aqueous cleavage of the Si-O bond of Si(CH3)2-O in the ring Si(CH3)2O(SiH2O) (a cluster model of a low-k organosilicate) by acid hydrolysis with H3O⁺, with 3 extra explicit water molecules and 1 M etchant, via a direct route with no adduct, other than the lowest route identified / PBE0-D3(BJ)/SMD//B3LYP-D4 (remark: this method missed its lab check; probably too high, as the hydronium must stay beside the bond) / Gibbs energy barrier at 25 °C (largest rise from the reactants or any minimum reached first): 55.1 kJ/mol
IrO2 [P4_2/mnm], Mg impurity, chemical-potential range limited by precipitation of the pure elements or by vacancies forming spontaneously, without other compounds as competing phases / RPBE on r2SCAN geometries (remark: the same calculation in r2SCAN missed its lab check; this route is in doubt) / equilibrium activation energy of diffusion by Ir vacancies, from its most stable site (Ir-rich): 6.59 eV / equilibrium activation energy of diffusion by Ir vacancies, from its most stable site (O-rich): 4.77 eV
(110) surface of silicon with every outermost atom terminated by a single fluorine atom, etch step (*Si)(*SiF)2SiF + HCl(g) → (*Si)(*SiF)SiClF + *SiHF (HCl breaking the Si-Si chain bond), computational cell spanning 1.25 nm² in the surface plane / rev-vdW-DF2//r2SCAN+rVV10 (remark: not checked against measurements) / adsorption energy before reaction (negative if bound): -0.20 eV / reaction energy (from the separated reactants to the product): 0.21 eV
adsorbate-free Ru(0001), band of the symmetric C-H stretch of CH3 bonded to three Ru (one mode per cell) at the reacting site after the step NMe2* → NMe* + CH3* (earlier: NMe2 is adsorbed alone), cell covering 1.0 square nanometres / r2SCAN+rVV10 (remark: not checked against measurements; the product may have lower forms) / infrared intensity (per cell, field normal to the surface): 0.1 km/mol
ML WS2, one impact of a neutral 25 eV Ar atom, normal incidence, aimed 0.1 Å from the highest W atom, path passing 1.77 Å from one top S and 1.80 Å from another, slab at 0 K, depth below the host's highest atom (negative above) / r2SCAN molecular dynamics (remark: one trajectory, not a mean) / gain in potential energy (at 1.2 fs): -0.02 eV / gain in potential energy (at 7.1 fs): 0.16 eV / gain in potential energy (at 13.1 fs): 1.37 eV / gain in potential energy (at 19.4 fs): 5.94 eV / gain in potential energy (at 27.1 fs): 13.82 eV / gain in potential energy (at 38.6 fs): 18.37 eV
wurtzite ZnO co-doped with Na (16.7% of cation sites) and Y (16.7% of cation sites), fully relaxed, single Zn32Na8Y8O48 SQS, single domain / DFT (PBEsol) (remark: not checked against measurements) / elastic constant C11: 122 GPa / elastic constant C12: 86 GPa / elastic constant C13: 66 GPa / elastic constant C33: 114 GPa / elastic constant C44: 32 GPa
a Ge vacancy near the interface of SiO2 on Ge(001), 0.8 Å into the Ge from interface 1, at a site bonded to 2 Ge + 2 O / HSE06 hybrid DFT (remark: one site in one model; shallow levels aren't counted; the defect moves or rebonds away from this site; includes a wider rearrangement of the stack; the carrier is trapped on other atoms nearby) / stable charge with the Fermi level at the VBM of Ge: 0.00 e / stable charge with the Fermi level at the CBM of Ge: -3 e
a-In-Ga-O (cation ratio In:Ga = 1:5), Ga atom (with a share of the trapped electrons; neighbours O at 1.89, 1.90 and 1.92 Å; nearest metal In at 2.66 Å; 1.52 Å from the defect) at an O vacancy (charge 0; the missing O was bonded to 1 In and 2 Ga; nearest metals Ga at 1.5 Å, In at 1.8 Å, Ga at 2.3 Å, Ga at 3.2 Å and Ga at 3.4 Å) / LAK on r2SCAN geometries (remark: such values missed their lab check; a learned potential made the glass) / quadrupole coupling C_Q of ⁷¹Ga: 22.6 MHz / field-gradient asymmetry η: 0.81